Calculated properties

the study of a defect (r2SCAN+rVV10, against HSE06's band edges) predicts that As on the Se site in SrNd2Se4 in I-42d has a defect's formation energy in mid-gap, under the growth that favours it of 0.92 eV.